First-principles data

## VW$_2$Ge$_3$Si$_3$ [Cm]
SCAN results
D(E) averaged from about 0.2 eV below to about 0.2 eV above E$_F$: 0.316 states/eV per atom